Calculated properties

Formula	Symmetry	Functional	Remark	ΔH_mix relative to TiC (Fm-3m) and HfC (Fm-3m) [meV atom⁻¹]
HfTi3C4	Pm-3m	r2SCAN meta-GGA	doubtful: it includes the strain energy of another functional's geometry	51.02